Computed values

clean (100) surface of TiN, H2 adsorbed on a full inhibitor layer of HCOOH (bound by HCOOH → CHO2* + ½ H2; 5.6 per nm²), 1.78 nm² periodic slab model; transition-state theory on optB88-vdW//r2SCAN+rVV10 (remark: r2SCAN+rVV10 missed its lab check on layers' densities and losses); Arrhenius activation energy of molecular desorption at 250 °C 0.02 eV; lg(k$_{des}$/s⁻¹), molecular desorption, T = 150 °C 12.5; lg(k$_{des}$/s⁻¹), molecular desorption, T = 250 °C 12.6; lg(k$_{des}$/s⁻¹), molecular desorption, T = 350 °C 12.6; lg(k$_{des}$/s⁻¹), molecular desorption, T = 450 °C 12.6
clean molybdenum (110) surface, reaction WCl5 → WCl4* + Cl*, 1.12 nm² periodic slab model; optB88-vdW//r2SCAN+rVV10 (remark: r2SCAN+rVV10 missed its lab check on barriers; a lower path may exist; a structure isn't fully relaxed); transition-state energy relative to the adsorbed state 0.03 eV; transition-state level, with the zero of energy at the separated reactants -5.53 eV
amorphous SiO$_2$ with 4.1 OH/nm², reaction O-[C4H12NSi]* + Mo(NMe2)4 → O-Mo(NMe2)3* + [C4H12NSi]NMe2 (Mo(NMe2)4 = tetrakis(dimethylamido)molybdenum) at a full inhibitor layer of bis(dimethylamino)dimethylsilane (bound by SiMe2(NMe2)2 + H* → SiC4H12N* + C2H7N; 2.1 per nm²), supercell area 1.45 nm², p$_{gas}$ = 10 Pa; transition-state theory on ωB97M-V//r2SCAN+rVV10 (remark: not checked against measurements; from a constrained structure, not a true saddle; its electronic state is in doubt; one patch of a glass that a learned potential made; the slab has a lower form; with estimated vibrations); log10 of the site-normalised net rate (s⁻¹) at 150 °C, parallel reactions not considered -29.3; log10 of the site-normalised net rate (s⁻¹) at 250 °C, parallel reactions not considered -24.7; log10 of the site-normalised net rate (s⁻¹) at 350 °C, parallel reactions not considered -21.5
OH-terminated a-MoO$_3$ (4.1 OH/nm²) as a model for molybdenum native oxide, reaction Ru(tmm)(CO)3 → Ru(tmm)(CO)2* + CO (Ru(tmm)(CO)3 = tricarbonyl(trimethylenemethane)ruthenium) at a full inhibitor layer of bis(dimethylamino)dimethylsilane (bound by SiMe2(NMe2)2 + H* → SiC4H12N* + C2H7N; 2.0 per nm²), less one molecule per cell,, 1.46 nm² periodic slab model; rev-vdW-DF2//r2SCAN+rVV10 (remark: not checked against measurements; one patch of a glass that a learned potential made); reaction energy from the separated reactants to the adsorbed products 0.58 eV; net reaction energy with reactants and products at infinite separation 0.74 eV
bare W(110), reaction MoCl5 → MoCl4* + Cl* at a full inhibitor layer of octylphosphonic acid (bound by OctPO3H2 → PC8H18O3* + ½ H2; 5.4 per nm²), 1.48 nm² cell, gas at 10 Pa; transition-state theory on rev-vdW-DF2//r2SCAN+rVV10 (remark: not checked against measurements; an inhibitor lifts off the surface, over an unknown barrier; each molecule is taken to wait as the bound ion; from a constrained structure, not a true saddle; includes a rearrangement of the surface; the adsorbed precursor is ionized, so this holds only at about one per cell; the inhibitors move aside, over an unknown barrier; the top may be a constrained point on the way into the layer; with estimated vibrations); Arrhenius activation energy for reaction from the adsorbed state (400 °C) 1.99 eV; decadic logarithm of the rate coefficient in s⁻¹ for reaction out of the adsorbed state at 400 °C -3.6
a-Si$_3$N$_4$ with an areal density of 4.3 per nm² for NH$_2$ and 4.3 per nm² for NH, reaction N-H* + Ru(EtCp)2 → N-Ru(EtCp)* + EtCpH (Ru(EtCp)2 = bis(ethylcyclopentadienyl)ruthenium) at a full inhibitor layer of 1,2-ethanedithiol (bound by ethanedithiol + NH2* → C2H5S2* + NH3; 3.4 per nm²), less one molecule per cell,, 1.16 nm² periodic slab model; r2SCAN+rVV10 (remark: not checked against measurements; its edge-sharing tetrahedra may be unusually reactive; one patch of a glass that a learned potential made; the reference layer relaxed to a lower form; the slab has a lower form); reaction energy from the separated reactants to the adsorbed products 1.31 eV
NiSi(010) without adsorbates, in the Pnma convention that takes b as the shortest axis, reaction [C4H9S]* + Hf(NMe2)4 → NMe2* + [C4H9S]Hf(NMe2)3 (Hf(NMe2)4 = tetrakis(dimethylamido)hafnium) at a full inhibitor layer of butanethiol (bound by BuSH → C4H9S* + H*; 4.4 per nm²), less one molecule per cell,, 1.13 nm² periodic slab model; r2SCAN+rVV10 (remark: not checked against measurements; other bonds change too; the reference layer relaxed to a lower form; the slab has a lower form); reaction energy from the separated reactants to the adsorbed products -0.90 eV; net reaction energy with reactants and products at infinite separation 0.20 eV
clean ruthenium (0001) surface, reaction [C4H11O3Si]H* + Hf(NMe2)4 → [C4H11O3Si]Hf(NMe2)3* + HNMe2 (Hf(NMe2)4 = tetrakis(dimethylamido)hafnium) at a full inhibitor layer of butyltrihydroxysilane (bound by Si(nBu)(OH)3 → SiC4H11O3* + ½ H2; 5.1 per nm²), 1.57 nm² periodic slab model; r2SCAN+rVV10 (remark: not checked against measurements; a product has no bond to the surface, and might desorb); reaction energy from the separated reactants to the adsorbed products 0.31 eV
Si-OH/Ge-H-terminated Si$_{0.5}$Ge$_{0.5}$(100), every dimer having OH on its Si and H on its Ge, on alternate sides of the row, reaction Ru(tmm)(CO)3 → Ru(tmm)(CO)2* + CO (Ru(tmm)(CO)3 = tricarbonyl(trimethylenemethane)ruthenium), 1.22 nm² periodic slab model; optB88-vdW//r2SCAN+rVV10 (remark: r2SCAN+rVV10 missed its lab check on barriers; one random arrangement of the alloy); transition-state energy relative to the adsorbed state 1.60 eV; transition-state level, with the zero of energy at the separated reactants 0.87 eV
amorphous InGaZnO$_4$ with 6.9 OH/nm², reaction O-H* + Hf(MeCp)2Me(OMe) → O-Hf(MeCp)2Me* + MeOH (Hf(MeCp)2Me(OMe) = methoxo(methyl)bis(methylcyclopentadienyl)hafnium), supercell area 1.16 nm², p$_{gas}$ = 10 Pa; transition-state theory on r2SCAN+rVV10 (remark: this method missed its lab check on sticking probabilities; one patch of a glass that a learned potential made; the slab has a lower form; with estimated vibrations); log10 of the site-normalised net rate (s⁻¹) at 150 °C, parallel reactions not considered 4.1; log10 of the site-normalised net rate (s⁻¹) at 250 °C, parallel reactions not considered 4.1; log10 of the site-normalised net rate (s⁻¹) at 350 °C, parallel reactions not considered 3.6; log10 of the site-normalised net rate (s⁻¹) at 450 °C, parallel reactions not considered 2.7
hydroxylated monoclinic ZrO$_2$($\bar{1}$11) with 4.5 bridging OH nm⁻², reaction O-H* + Ru(EtCp)(dmpd) → O-Ru(EtCp)* + Hdmpd (Ru(EtCp)(dmpd) = (2,4-dimethylpentadienyl)(ethylcyclopentadienyl)ruthenium), supercell area 1.33 nm², p$_{gas}$ = 10 Pa; transition-state theory on HSE06-D3(BJ)//r2SCAN+rVV10 (remark: r2SCAN+rVV10 missed its lab check on sticking probabilities); log10 of the site-normalised net rate (s⁻¹) at 150 °C, parallel reactions not considered -3.2; log10 of the site-normalised net rate (s⁻¹) at 250 °C, parallel reactions not considered -2.5; log10 of the site-normalised net rate (s⁻¹) at 350 °C, parallel reactions not considered -2.1; log10 of the site-normalised net rate (s⁻¹) at 450 °C, parallel reactions not considered -1.8
bare Cu(111), reaction Ru(EtCp)2 → C14H17Ru* + H* (by C-H scission; Ru(EtCp)2 = bis(ethylcyclopentadienyl)ruthenium) at a full inhibitor layer of isopropanol (bound by iPrOH → C3H7O* + ½ H2; 3.4 per nm²), less one molecule per cell,, 1.48 nm² cell; rev-vdW-DF2//r2SCAN+rVV10 (remark: not checked against measurements; the inhibitors move aside, over an unknown barrier); transition-state level, with the zero of energy at the separated reactants 0.67 eV; transition-state energy relative to the adsorbed state 1.50 eV; E$_{TS}$(inhibited) − E$_{TS}$(uninhibited), each at its best site 0.33 eV; reaction energy from the separated reactants to the adsorbed products 0.07 eV
amorphous Al2O3 with 7.2 OH per nm², reaction O-[C8H11O2Si]* + MoO2Cl2 → O-MoOCl2(O[C8H11O2Si])* at a full inhibitor layer of trimethoxy(phenyl)silane (bound by SiPh(OMe)3 + H* → SiC8H11O2* + CH4O; 1.8 per nm²), 1.11 nm² cell; ωB97M-V//r2SCAN+rVV10 (remark: not checked against measurements; one patch of a glass that a learned potential made; the slab has a lower form); reaction energy from the separated reactants to the adsorbed products -1.03 eV
amorphous TiO2 with 4.1 OH per nm², reaction Ru(cymene)(chd) → Ru(cymene)* + chd (Ru(cymene)(chd) = (1,3-cyclohexadiene)(p-cymene)ruthenium), 1.46 nm² cell, gas at 10 Pa; transition-state theory on optB88-vdW//r2SCAN+rVV10 (remark: r2SCAN+rVV10 missed its lab check on sticking probabilities; a higher saddle may lie on the way; a lower path may exist; a spin crossing wasn't calculated; one patch of a glass that a learned potential made; the saddle covers only part of the step); Arrhenius activation energy for reaction from the adsorbed state (250 °C) 1.73 eV; decadic logarithm of the rate coefficient in s⁻¹ for reaction out of the adsorbed state at 250 °C -2.9; log10 of the back-reaction rate constant in s⁻¹ at 250 °C 8.2; lg of the reactive collision probability at the surface at 250 °C -8.0
amorphous HfO$_2$ with 6.7 OH/nm², reaction O-H* + HfCl4 → O-HfCl3* + HCl at a full inhibitor layer of 1,3-dimethylimidazol-2-ylidene (bound by IMe + H* → C5H9N2*; 0.8 per nm²), supercell area 1.19 nm², p$_{gas}$ = 10 Pa; transition-state theory on optB88-vdW//r2SCAN+rVV10 (remark: not checked against measurements; from a constrained structure, not a true saddle; one patch of a glass that a learned potential made; the products lie above the transition state; with estimated vibrations); log10 of the site-normalised net rate (s⁻¹) at 150 °C, parallel reactions not considered -4.2; log10 of the site-normalised net rate (s⁻¹) at 250 °C, parallel reactions not considered -0.5; log10 of the site-normalised net rate (s⁻¹) at 350 °C, parallel reactions not considered 1.8
clean tantalum (110) surface, reaction RuO4 → Ru* + O* + O* + O* + O* (in which further bonds part too), 1.23 nm² periodic slab model; rev-vdW-DF2//r2SCAN+rVV10 (remark: not checked against measurements; other bonds change too); reaction energy from the separated reactants to the adsorbed products -15.48 eV
clean (110) surface of NiAl, reaction [C4H9S]* + Hf(NMe2)4 → NMe2* + [C4H9S]Hf(NMe2)3 (Hf(NMe2)4 = tetrakis(dimethylamido)hafnium) at a full inhibitor layer of butanethiol (bound by BuSH → C4H9S* + ½ H2; 6.5 per nm²), less one molecule per cell,, 0.92 nm² periodic slab model; r2SCAN+rVV10 (remark: not checked against measurements; a lower path may exist; a surface atom is drawn up, over an unknown barrier; an inhibitor lifts off the surface, over an unknown barrier; from a constrained structure, not a true saddle; the reference layer relaxed to a lower form); transition-state level, with the zero of energy at the separated reactants 2.71 eV; transition-state energy relative to the adsorbed state 3.56 eV
distorted cubic TaN(100), bare, HfCl4 adsorbed on a full inhibitor layer of aniline (bound by aniline → C6H6N* + ½ H2; 3.9 per nm²), less one molecule per cell,, 1.54 nm² periodic slab model; transition-state theory on rev-vdW-DF2//r2SCAN+rVV10 (remark: not checked against measurements; its electronic state is in doubt; the ideal slab's distortion is peculiar to this cell; with estimated vibrations); Arrhenius activation energy of molecular desorption at 250 °C 2.45 eV; lg(k$_{des}$/s⁻¹), molecular desorption, T = 150 °C -11.2; lg(k$_{des}$/s⁻¹), molecular desorption, T = 250 °C -5.6; lg(k$_{des}$/s⁻¹), molecular desorption, T = 350 °C -1.9
Si0.5Ge0.5(100)-(2×1), with one H on each dimer atom versus methylated amorphous SiO2 (a model of SiOCH), with 2.8 Si-CH3 and 1.4 OH per nm², initial uptake of tricarbonyl(2,3-dimethylbutadiene)ruthenium with no inhibitor, precursor gas at 10 Pa; transition-state theory on rev-vdW-DF2//r2SCAN+rVV10 (no better than guessing on published processes) (remark: this method missed its lab check on sticking probabilities; first steps on ideal surfaces, not a film's selectivity; one patch of a glass that a learned potential made; the limits are for a further step that takes 1 s or no time; the slab may have a lower form; this approach missed its lab check on selectivity; uptake on H-terminated SiGe may be too low; uptake on SiOCH may be too low); lower bound on log10 S at 250 °C (S being the uptake rate on H-terminated SiGe divided by that on SiOCH) -2.4; lower bound on log10 S at 350 °C (S being the uptake rate on H-terminated SiGe divided by that on SiOCH) -1.6; upper limit of log10 uptake-rate selectivity for H-terminated SiGe over SiOCH at 250 °C 0.0; upper limit of log10 uptake-rate selectivity for H-terminated SiGe over SiOCH at 350 °C 0.8
(110)-oriented silicon terminated with one hydrogen per topmost surface atom, reaction Si-H* + MoOCl4 → Si-Cl* + MoHOCl3, 1.25 nm² periodic slab model; optB88-vdW//r2SCAN+rVV10 (remark: not checked against measurements); net reaction energy with reactants and products at infinite separation -0.18 eV
a-Ta$_2$O$_5$ (4.7 OH/nm²) bearing O-MoO$_2$(acac)* formed by O-H* + MoO$_2$(acac)2 → O-MoO$_2$(acac)* + Hacac, H2 adsorbed, 1.27 nm² periodic slab model; r2SCAN+rVV10 (remark: one patch of a glass that a learned potential made; the precursor's own reaction is doubtful; the reference surface relaxed to a lower form; the slab has a lower form); shortest H_mol···H_surf contact 2.15 Å; q$_{Bader}$ of the adsorbed molecule 0.01 e